First-principles data

r2SCAN predicts that a (102) slab of AlFePt2 (No. 123) has an Ead of O using r²SCAN of -0.27 eV, an Ead of C using r²SCAN of 2.70 eV and an E_ads(C) − E_ads(O) (r2SCAN) of 2.97 eV.